Calculated properties

Calculations on CePtIn (space group P-62m) with r²SCAN yield a states at the Fermi level per eV per atom of its element (Ce 5d) of 0.69, a states at the Fermi level per eV per atom of its element (Ce 4f) of 2.41, a states at the Fermi level per eV per atom of its element (Pt 5d) of 0.15, a states at the Fermi level per eV per atom of its element (In 5s) of 0.032 and a states at the Fermi level per eV per atom of its element (In 5p) of 0.61.